{"formula": "CuIn2Se3I", "sg": "Cm", "xc": "r²SCAN", "E_form [eV atom⁻¹]": -0.59}